Computed values

rhombohedral MnCo₅Al₄ (space group R3̄m) by r2SCAN meta-GGA -> heat of formation -0.46 eV atom⁻¹
rhombohedral Pr₂N (space group R3̄m) by r2SCAN+rVV10 -> heat of formation -1.01 eV atom⁻¹
rhombohedral Al₂(CN₂)₃ (space group R3̄c) by r2SCAN+rVV10 -> heat of formation -0.57 eV atom⁻¹
triclinic Ag₁₆Si₇CS₂₄ (space group P1) by r2SCANh -> heat of formation -0.41 eV atom⁻¹
rhombohedral ZrTi₆Sn₄ (space group R3̄m) by r2SCAN meta-GGA -> heat of formation -0.45 eV atom⁻¹
orthorhombic La₃AsS₆ (space group Cmc2₁) by r2SCAN meta-GGA -> heat of formation -1.91 eV atom⁻¹
rhombohedral Bi₁₀Se₃ (space group R3̄m) by r2SCAN+rVV10 -> heat of formation -0.16 eV atom⁻¹
Mg3MoO6 (space group R3) by r2SCAN meta-GGA -> heat of formation -2.66 eV atom⁻¹